First-principles data

At the PET-OMAD-S (machine-learned potential) level, KSbO3 [Pnma] (-1.2% biaxial strain in the (100) plane) (remark: doubtful) shows an energy difference ΔE with respect to the unstrained lattice of 3.806 meV per atom and an average in-plane stress (σxx + σyy)/2 (tensile > 0) of -4.102 GPa. At the GGA-PBE level, NiWO4 [P2/c] (+1.5% biaxial strain in the (001) plane) shows an electron effective mass m* of 1.04 m0. According to DFT-LDA, Sn2SiGe3 [Cm] (+1.5% uniaxial strain along [010], other dimensions held) has a computed E_gap of 0.00 eV. According to GW (G0W0@PBE), layered LiCoO2 (+0.5% uniaxial strain along [0001]) has a computed E_gap of 1.89 eV.